Calculations on Ba2AgTeO6 (I4/m) with DFT (r2SCAN) yield a density of 6.82 g/cm³, an energy above competing phases of -7 meV/atom and a cohesive energy of 4.51 eV/atom.